Computed values

formula  symmetry  case  theory  remark  result
PbNb6S16  Amm2  -  r²SCAN  -  mean density of states in a window of roughly ±0.4 eV centred on EF 0.293 states/eV per atom
ordered Be2Hf0.25Ti0.75  Fmmm  keeping the Be8HfZr3 lattice  r2SCAN-L  -  mean density of states in a window of roughly ±0.4 eV centred on EF 0.706 states/eV per atom
Ca3Cu3Ga6Sn2Si  C2  P = 3 GPa  r²SCAN  -  mean density of states in a window of roughly ±0.4 eV centred on EF 0.217 states/eV per atom
VWS2Se2  P-3m1  -  r2SCAN+D3(BJ)+SOC  -  mean density of states in a window of roughly ±0.4 eV centred on EF 0.186 states/eV per atom; maximum local spin moment 1.016 μ_B; maximum absolute local orbital moment 0.008 μ_B
C18H10Cl2Sb2O4  P21/c  -  HSE06+D3(BJ)  -  mean density of states in a window of roughly ±0.4 eV centred on EF 0.048 states/eV per atom
OsGaO4  P21/c  -1% biaxial strain in the (100) plane  r²SCAN  -  mean density of states in a window of roughly ±0.4 eV centred on EF 0.520 states/eV per atom; ΔE vs. the undeformed cell 3.050 meV atom⁻¹; mean in-plane normal stress in the tension-positive convention -4.463 GPa
Nb4O5  P42/nmc  -  r²SCAN  -  mean density of states in a window of roughly ±0.4 eV centred on EF 0.295 states/eV per atom
Fe2Pt3Pd7  C2/m  +5.4% shear deformation between [010] and [100]  GGA-PBEsol  -  mean density of states in a window of roughly ±0.4 eV centred on EF 1.040 states/eV per atom; spin polarisation near the Fermi level -22.25 %; maximum local spin moment 3.304 μ_B; ΔE vs. the undeformed cell 12.26 meV atom⁻¹; shear stress component 5.085 GPa
Mg4Zr4Pd7Pt  Cm  -  HSE  -  mean density of states in a window of roughly ±0.4 eV centred on EF 0.504 states/eV per atom
Zr3TaAu8  Immm  on the lattice of TaNb3Au8  r²SCAN  -  mean density of states in a window of roughly ±0.4 eV centred on EF 0.397 states/eV per atom
TaSn4S6Se4  P3m1  -  r2SCAN+rVV10  -  mean density of states in a window of roughly ±0.4 eV centred on EF 0.173 states/eV per atom
Hf4CoP  P4/mcc  uniaxially strained by -2.25% along [001], zero transverse strain  GGA-PBEsol  -  mean density of states in a window of roughly ±0.4 eV centred on EF 0.909 states/eV per atom; axial stress under uniaxial loading (tensile positive) -5.458 GPa
La4Pd3Rh  Cm  Cm order  HSE  -  mean density of states in a window of roughly ±0.4 eV centred on EF 0.572 states/eV per atom
Nb3Ti4Ge4  Immm  -  N12  -  mean density of states in a window of roughly ±0.4 eV centred on EF 0.778 states/eV per atom
GaAl5N5Sb  P3m1  +0.75% biaxial strain in the (0001) plane  rev-vdW-DF2  -  mean density of states in a window of roughly ±0.4 eV centred on EF 0.103 states/eV per atom; ΔE vs. the undeformed cell 1.559 meV atom⁻¹; mean in-plane normal stress in the tension-positive convention 2.556 GPa
Sc5SiSe4S  C2/m  -3% (001) biaxial strain, out-of-plane dimension fixed  v2-sregTM  -  mean density of states in a window of roughly ±0.4 eV centred on EF 0.224 states/eV per atom
C12H8Br2AuN4  P-1  P = 7.5 GPa  r2SCAN+D4  doubtful: the average over energy may be far from the value at the Fermi level itself, and can even change the other way  mean density of states in a window of roughly ±0.4 eV centred on EF 0.103 states/eV per atom
La3Cr2N6  I4/mmm  ferromagnetic  r2SCAN+rVV10  -  mean density of states in a window of roughly ±0.4 eV centred on EF 0.453 states/eV per atom; spin polarisation near the Fermi level 85.19 %; maximum local spin moment 1.615 μ_B
V10NbW  P2/m  -  r2SCAN+SOC  -  mean density of states in a window of roughly ±0.4 eV centred on EF 1.434 states/eV per atom
Co3Al2Si  P4/mmm  ferromagnetic  r²SCAN  -  mean density of states in a window of roughly ±0.4 eV centred on EF 0.314 states/eV per atom; spin polarisation near the Fermi level 53.01 %; maximum local spin moment 0.702 μ_B
Nb2NiAl3  P63/mmc  +2.4% biaxial strain in the (10-10) plane  MVS  -  mean density of states in a window of roughly ±0.4 eV centred on EF 0.502 states/eV per atom
MnPd2Pt9  P4/mmm  -  HSE03  -  mean density of states in a window of roughly ±0.4 eV centred on EF 0.689 states/eV per atom; spin polarisation near the Fermi level -26.10 %; maximum local spin moment 4.354 μ_B
Ir2Sb5O12  C2/m  -  MS1  doubtful: the average over energy may be far from the value at the Fermi level itself, and can even change the other way  mean density of states in a window of roughly ±0.4 eV centred on EF 0.201 states/eV per atom
ordered Zr0.75Ti0.25Sb0.5As0.5  P3m1  P3m1 configuration, 20% heteroatomic pairs  BLYP  -  mean density of states in a window of roughly ±0.4 eV centred on EF 0.416 states/eV per atom
LaZnSb  P63/mmc  -  r2SCAN+SOC  -  mean density of states in a window of roughly ±0.4 eV centred on EF 0.465 states/eV per atom
Pd2CoNiSb8  P-1  +1.5% biaxial strain parallel to (001)  BEEF-vdW  -  mean density of states in a window of roughly ±0.4 eV centred on EF 0.485 states/eV per atom
Ru6Al5Pb  Cmmm  -  r²SCAN  -  mean density of states in a window of roughly ±0.4 eV centred on EF 0.700 states/eV per atom
NbPdSi  Pnma  -1% biaxial strain in the (001) plane  r2SCAN+SOC  -  mean density of states in a window of roughly ±0.4 eV centred on EF 0.528 states/eV per atom
Mg2Ta3O8  C2/m  keeping the Mg2V3O8 lattice  HSE  doubtful: a missing or small moment may come from starting with too little spin, or none  mean density of states in a window of roughly ±0.4 eV centred on EF 0.118 states/eV per atom
NbNi2  P63/mmc  -3% biaxial strain in the (0001) plane  GGA-PBEsol  -  mean density of states in a window of roughly ±0.4 eV centred on EF 1.294 states/eV per atom; ΔE vs. the undeformed cell 33.93 meV atom⁻¹; mean in-plane normal stress in the tension-positive convention -14.91 GPa
Mn5Pt4Au  P4/mmm  without spin polarization  MVS  -  mean density of states in a window of roughly ±0.4 eV centred on EF 1.761 states/eV per atom
Ge3Sn4C5  P3m1  -  OFR2  -  mean density of states in a window of roughly ±0.4 eV centred on EF 0.253 states/eV per atom